DFT results

Q: What does rev-vdW-DF2 give for Ir(hfac)(CO) adsorbed on Ir(100) (hfac: hexafluoroacetylacetonate) (remark: a bond is so stretched that an adsorbate may be little more than its pieces)?
A: The longest C-F bond length within the adsorbate is 1.36 Å.